Calculated properties

r2SCAN meta-GGA run on polar orthorhombic (Pca21) Hf0.5Zr0.5O2 with Ti on 6.25% of the cation sites, (001) film at -1% biaxial strain, one quasi-random Hf15Zr15Ti2O64 cell, uniform polarization reversal with the polar and spacer layers swapping roles (remark: not checked against measurements) finished: transition-state energy for polarization switching, relative to the initial polar state = 60.9 meV per formula unit, energy of the switched state relative to the initial state, with the dopant sites unchanged = 0.1 meV per formula unit, spontaneous polarisation along c, taken as half the switched charge = 55.1 μC/cm²
HSE06 hybrid DFT run on monoclinic HfO2, Hf-site Ba (Ba_{Hf}), energetically preferred configuration in each charge state (remark: not checked against measurements) finished: lowest eigenvalue of the elastic dipole tensor in charge state -2, with the Fermi level at the VBM (positive for lattice expansion) = 17.9 eV, elastic dipole P_mid (intermediate eigenvalue, positive for outward expansion of the crystal), charge -2, EF = VBM = 27.5 eV, elastic dipole tensor, max. principal value (q = -2, EF at VBM, > 0 for expansion) = 38.0 eV
r²SCAN+rVV10 run on amorphous SiO2 with 4.1 OH per nm², reaction O-H* + MoCl5 → O-MoCl4* + HCl at a full inhibitor layer of bis(dimethylamino)dimethylsilane (bound by SiMe2(NMe2)2 + H* → SiC4H12N* + C2H7N; 2.1 per nm²), less one molecule per cell,, 1.45 nm² cell (remark: one patch of a glass that a learned potential made; the reference layer relaxed to a lower form; the slab has a lower form) finished: QTAIM charge of the reacting O atom at the transition state = -1.41 e, QTAIM charge of the reacting H atom at the transition state = 0.47 e, QTAIM charge of the reacting Mo atom at the transition state = 2.09 e, QTAIM charge of the reacting Cl atom at the transition state = -0.46 e
r2SCAN meta-GGA run on 4H-SiC, vacancy-vacancy pair (v_{C}–v_{C}), 4H host, defect of charge 0 at the C site having 4 Si atoms 1.89 Å away (remark: the vacancy's electrons may be shared out unevenly) finished: Bader charge of one Si atom 3.3 Å from the defect center (lower value of the 2 types at that distance) = 1.76 e, Bader charge on a single Si atom at 3.3 Å from the defect centre, the higher of 2 distinct values there = 2.14 e, q_Bader(C) for one atom 3.4 Å from the defect center = -2.70 e, C Bader charge (mean of 4 atoms, 4.0 Å from defect centre) = -2.69 e, q_Bader(C) for one atom 4.6 Å from the defect center = -2.70 e
LDA on r²SCAN+rVV10 geometries run on (21-30)-plane 180° domain wall of wz-ZnSe, IDB* structure, kink-kink separation 2.5 cells, kink-mediated wall motion using the existing kinks, ε_biax = +3% (⊥ polar axis) (remark: not checked against measurements) finished: γDW = 134.8 mJ/m², energy barrier for domain-wall motion by one step, per unit area = 76.7 mJ/m²
ωB97M-V/SMD//B3LYP-D4 run on splitting of the Si–O linkage of Si(OSiH3)2(NH2)-OSiH3 (a molecular model of silicon oxynitride) by a molecule of HF in aqueous media, explicit solvation by 3 further H2O, 1 mol dm⁻³ etchant, by an associative mechanism (remark: this method missed its lab check) finished: electronic energy of the pre-reaction complex with respect to the separated reactants = -38.8 kJ mol⁻¹, electronic energy ΔE of the first TS (formation of the silicon-fluorine bond) with the isolated reactants as zero = -48.0 kJ mol⁻¹, first-intermediate (adduct) electronic energy relative to the free reactants = -107.9 kJ mol⁻¹, electronic energy of TS2 (Si–O bond formation) relative to separated reactants = -83.2 kJ mol⁻¹, ΔEel(separated reactants → adduct IM2) = -103.5 kJ mol⁻¹, third transition-state electronic energy for 3 hydrogen transfers, referenced to infinitely separated reactants = -61.0 kJ mol⁻¹
HSE06-D3(BJ)//r²SCAN+rVV10 run on H/GaN(0001) (adsorbed H outside the reacting site, 1 In atom in the nearest like top-layer site not bonded to it), reaction NH2* + H* → NH3(g) (recombinative desorption) at two neighbouring top atoms (Ga-NH2 and Ga-H), 3/4 ML H, 1.05 nm² supercell (remark: r2SCAN+rVV10 missed its lab check on barriers) finished: E_act = 1.41 eV, activation energy of the reverse reaction starting from the adsorbed products = 0.50 eV, Ea,overall incl. desorption (largest energy increase from any state to a later one) = 2.65 eV
r²SCAN-D4//ωB97X-D3(BJ) run on gaseous WCl2Br2⁻, quartet, anion of: dibromodichlorotungsten (remark: the doublet is spin-contaminated, so the true gap may differ much) finished: doublet-state electronic energy with respect to the quartet state = 0.27 eV
r2SCAN meta-GGA run on polar o-Hf0.5Zr0.5O2 (Pca2_1) with a cation sublattice that is 12.5% V and 3.12% vacant, the vacancies compensating the V, fully relaxed, single Zr14Hf13V4O64 SQS (remark: the polar phase is strongly distorted; linear only in small fields) finished: mean static relative permittivity at constant strain = 31.9, static dielectric tensor component ε11 at fixed strain, with 1 along the long axis a = 22.7, ε22^S (static) = 35.8, static relative permittivity εr along the polar c-axis at constant strain = 37.2
HSE06 on r²SCAN geometries run on a-InZnO (In:Zn = 1:5), Zn atom (bonded to 4 O; 3.93 Å from the defect) at an O vacancy holding two H (charge 0; as two H on metals; the missing O was bonded to 1 In and 3 Zn; nearest metals Zn at 2.0 Å, Zn at 2.1 Å, In at 2.4 Å, Zn at 2.6 Å and Zn at 2.6 Å) (remark: such values missed their lab check; a learned potential made the glass; the sign means little, as η is near 1) finished: ⁶⁷Zn C_Q = 14.7 MHz
r²SCAN ΔSCF on r²SCAN+rVV10 geometries run on bare C54-phase TiSi2(001), surface Ti atom (bonded to 8 Si, and to F of the adsorbate; 0.2 Å above the adsorbate-free surface's top heavy atom) beside reacted octafluorocyclobutane (split into F (on Ti), C4F5 (on Ti) and 2 × F (on Si and Ti)), at a coverage of 0.64/nm² (remark: its lab check passed, but had no case like this; the thin slab distorts; the surface is metastable, as it has a lower form; other products may be lower) finished: ΔEB(Ti 2p3/2) relative to the substrate line = 1.09 eV, Ti 2p3/2 initial-state shift vs. the substrate line = 1.19 eV, core-hole screening contribution to the Ti 2p3/2 BE shift relative to the substrate signal = -0.10 eV
ωB97M-V/SMD//B3LYP-D4 run on aqueous-phase scission of the silicon–germanium bond in Si(GeH3)(OH)2-GeH3 (a molecular model for SiGe) by HCl, explicit solvation by 3 extra waters, 1 molar etchant in preassociated form, direct channel, not via an adduct (remark: this method missed its lab check; ωB97M-V's barriers for Ge and SiGe are far above those from measured etch rates) finished: free energy of activation ΔG_act (25 °C, max. rise from reactants or any prior minimum) = 94.9 kJ mol⁻¹, log10 of the Eyring rate constant per bond (s⁻¹) at 25 °C and 1 M preassociated etchant = -3.8
harmonic transition-state theory on r²SCAN+rVV10//rev-vdW-DF2 run on dissociation of adsorbed SiI3OC(CH3)(CHC(CH3)(O)) into adsorbed acetylacetonate (acac) and adsorbed SiI3 on the Co/Si-terminated (100) surface of CoSi, acac: acetylacetonate (remark: the same calculation in rev-vdW-DF2 missed its lab check on barriers; only an estimate, as no saddle converged; the slab's lower magnetic state isn't used; further bonds break past the saddle) finished: log10 of the reverse rate constant in s⁻¹ at 300 °C, per site at unit coverages = -4.2, log10 γ at 300 °C, γ = reaction probability per gas-surface collision = 0.0
PBE0-D3(BJ)/SMD//B3LYP-D4 run on cleavage of the Ge–O bond in GeH3-OH by aqueous HCl, associative mechanism, 3 additional explicit waters, preformed etchant complex at 1 mol/L (remark: this method missed its lab check) finished: free energy of activation ΔG_act (25 °C, max. rise from reactants or any prior minimum) = 25.8 kJ mol⁻¹, log10 of the Eyring rate constant per bond (s⁻¹) at 25 °C and 1 M preassociated etchant = 8.3
r²SCAN with HSE06 band edges run on rhombohedral TiBaO3, Ba-site Sr (Sr_{Ba}), dopant-favourable growth limit, (Δμ_Sr, Δμ_Ba) = (-5.08, -4.86) eV with respect to the elements (remark: not checked against measurements) finished: charge-state 0 formation energy (EF at the VB maximum) = 0.11 eV, ΔHf (EF = E_VBM + Eg/2) = 0.11 eV
r²SCAN+rVV10 run on hydrogenated amorphous silicon carbon nitride (SiCN:H) with 39 at.% H (model composition Si36N22C28H54), one Cl2 molecule, static structure, most stable location in one simulation box, center-to-nearest-atom distance in undisturbed glass: 2.85 Å, shortest contact: Cl···H 2.44 Å (remark: the glass is a bond-switching model; for the intact gas, which may also react with the glass) finished: atoms-in-molecules (AIM) net molecular charge = -0.06 e, molecular bond length d = 1.999 Å, max. glass-atom displacement = 0.62 Å, distortion energy of the glass matrix = 0.05 eV
optB88-vdW//r²SCAN+rVV10 run on amorphous Al2O3 with 7.2 OH per nm², reaction [C4H9O3P]H* + HfCl4 → [C4H9O3P]HfCl3* + HCl at a full inhibitor layer of butylphosphonic acid (bound by BuPO3H2 + OH* → PC4H10O3* + H2O; 5.4 per nm²), less one molecule per cell,, 1.11 nm² cell (remark: not checked against measurements; one patch of a glass that a learned potential made; the reference layer relaxed to a lower form; the slab has a lower form) finished: apparent barrier (transition state vs. separated reactants) = -0.29 eV, activation barrier relative to the adsorbed state = 0.63 eV
HSE06 on r²SCAN+rVV10 geometries run on tetragonal (P42/nmc) phase of ZrO2 doped with La on 6.25% of cation sites, with 1.56% of the O sites vacant for charge compensation, εxx = εyy = +2% referred to the polar phase's (111) plane, this phase's own lowest-energy orientation, one SQS realization, Zr30La2O63 (remark: not checked against measurements; the tetragonal cell is distorted, and is tetragonal only on average) finished: calculated electronic band gap (counting any defect levels) = 5.47 eV
PBE0-D3(BJ)//ωB97X-D3(BJ) run on gaseous SnMe3(GeH3), name: (germyl)trimethyltin (remark: not checked against measurements) finished: vertical ionization energy = 8.98 eV, adiabatic ionisation potential (AIP) = 8.13 eV
ωB97M-V//ωB97X-D3(BJ) run on gaseous GaMeF2, name: difluoro(methyl)gallium finished: cation relaxation energy (E_relaxed − E_neutral geometry) = -1.06 eV
ωB97M-V//ωB97X-D3(BJ) run on gas-phase dissociation Ir(hfac)⁻ → Ir + hfac⁻, hfac: hexafluoroacetylacetonato (remark: not checked against measurements; includes a large, rough spin-orbit shift; spin-contaminated) finished: reaction energy for dissociation at 0 K = 1.10 eV
scalar-relativistic MP2 run on two-atom system of uncharged Ag and Pt in free space, lowest-lying state found, measured from the free-atom dissociation limit (remark: not checked against measurements; lacks spin-orbit coupling, which matters here) finished: interatomic potential at 1.1 Å = 178.7 eV, interatomic potential at 1.2 Å = 115.2 eV, interatomic potential at 1.3 Å = 74.15 eV, interatomic potential at 1.4 Å = 46.84 eV, interatomic potential at 1.5 Å = 29.43 eV, interatomic potential at 1.6 Å = 17.80 eV
ωB97X-D3(BJ) run on gaseous HfHCl⁺, doublet, cation of: chlorohydridohafnium finished: hafnium–hydrogen distance = 1.788 Å, hafnium–chlorine distance = 2.226 Å, Cl–Hf–H angle = 103 °
PBE0-D3(BJ)//ωB97X-D3(BJ) run on gas-phase dissociation GaMe(NEt2) → GaMe + NEt2 (remark: not checked against measurements) finished: bond cleavage energy at 0 K = 1.50 eV